Within r²SCAN+rVV10, lutetium-doped wurtzite Ga0.75Sc0.25N (8.33% of cation sites) (stress-free, one quasi-random Ga32Sc12Lu4N48 cell) is found to have a Q_Bader(Ga), mean of 1.64 e, a Q_Bader(Lu), mean of 1.94 e, a Q_Bader(Sc), mean of 1.89 e and a Q_Bader(N), mean of -1.73 e.